Computed values

Compound & Symmetry & System & Method & Remark & Formation energy [eV] \\
\hline
orthorhombic MgS$_{4}$Y$_{2}$ & Cmc2$_{1}$, orthorhombic & neutral Y antisite on the Mg site, 28-atom cell, from the pure elements & HSE06 & doubtful: it includes the strain energy of another functional's geometry & -1.2 \\